When La4AgAu3Si4 (#44) is calculated with r2SCAN meta-GGA, the mean distance from Ag to its 3 nearest neighbours is 2.550 Å.
We ran r2SCAN meta-GGA on the point defect O_i^{0} in CsRbHOCl (#8) (30-atom cell, from the pure elements) and found that its formation energy is 0.58 eV.
We ran optB88-vdW on a (010) slab of WRh2Co (#40) (9.2 Å film) (remark: doubtful) and found that its largest spin moment on one atom is 0.467 μB.
When the point defect Al_Ni in CuAu-type NiPt (1 in 16) is calculated with r2SCAN meta-GGA, the lattice constant a is 2.718 Å, the lattice constant c is 3.567 Å, the mean distance from the doped site to its 12 nearest neighbours is 2.663 Å and the change in volume per atom is 0.432 %.
We ran r2SCAN meta-GGA on a (10-10) slab of La3IrSn3Ge2 (#189) (13.2 Å film) and found that its mean distance to the nearest neighbour is 2.898 Å and its shortest distance between two atoms is 2.735 Å.
When a (100) slab of KLiZnTe2 (#12) (12.0 Å film) is calculated with GGA-PBEsol, the calculated smallest direct gap is 1.508 eV.
We ran vdW-DF2 on the (10-10) surface of Y3Pd2Sn3 (P-62m) (19.6 Å film) (remark: doubtful: it includes the strain energy of another functional's geometry) and found that its surface energy is 0.92 J/m2.
When HfZr5Ga2O2 (Amm2) is calculated with SevenNet-l3i5 (machine-learned potential), the volume is 17.5 Å³/atom.
We ran GGA-PBEsol on ZrTiCu (#129) and found that its formation energy is -0.13 eV/atom.
When a (010) slab of MgIrP (#14) (10.3 Å film) is calculated with r2SCAN+SOC, the density of states within about 0.2 eV of the Fermi level is 0.355 states/eV per atom.
We ran DFT-LDA on Ge substituting for N (site 2 of 2) in CaSiN2 (Pna21) (1 in 16) (remark: doubtful: it includes the strain energy of another functional's geometry) and found that its substitution energy is 6.01 eV.
We ran HSE06 hybrid DFT on a (100) slab of CrB-type MoB (9.4 Å film) (remark: doubtful: it includes the strain energy of another functional's geometry) and found that its surface energy is 4.09 J/m2.
When a (100) slab of MgAg2Cu (#119) (7.9 Å film) is calculated with r2SCAN+rVV10, the work function is 4.02 eV.
When a (10-10) slab of Fr2ThI6 (#164) (21.8 Å film) is calculated with MS2, the ionization potential is 5.83 eV.
When a neutral Rh vacancy (11-fold site) in SrRh6GeAs3 (P-6m2) (33-atom cell, from the pure elements) is calculated with r2SCAN meta-GGA, the formation energy is 1.33 eV.
We ran r2SCAN meta-GGA on a neutral Nb vacancy in KBa3Nb4O12 (P4/mmm) (40-atom cell) and found that its density of states within about 0.4 eV of the Fermi level is 0.105 states/eV per atom.